Simulation summary

| Compound | Space group | System | Theory | Remark | Result |
|---|---|---|---|---|---|
| Cd<sub>x</sub>Zn<sub>1−x</sub>Se (x = 0.486) | F-43m, no. 216 | disordered solid solution | HSE06 | - | calculated band gap including spin-orbit coupling 1.80 eV; calculated bandgap bowing coefficient b 0.39 eV |
| Sn(S<sub>1−x</sub>O<sub>x</sub>)<sub>2</sub> (x = 0.372) | P-3m1, no. 164 | disordered solid solution | HSE06 | The cell didn't keep the structure that is given, since its atoms lie 0.36 Å (rms) from their sites, so its values are those of a distorted form | calculated band gap including spin-orbit coupling 2.75 eV |
| BaSi<sub>x</sub>Ge<sub>1−x</sub>O<sub>3</sub> (x = 0.5) | P2<sub>1</sub>2<sub>1</sub>2<sub>1</sub>, no. 19 | disordered solid solution | HSE06 | - | calculated band gap including spin-orbit coupling 5.76 eV; calculated smallest direct gap 5.92 eV; calculated bandgap bowing coefficient b 0.72 eV |
| Cu<sub>x</sub>Ag<sub>1−x</sub>AlTe<sub>2</sub> (x = 0.5) | I-42d, no. 122 | disordered solid solution | HSE06 | - | calculated band gap including spin-orbit coupling 2.00 eV; calculated bandgap bowing coefficient b 0.18 eV |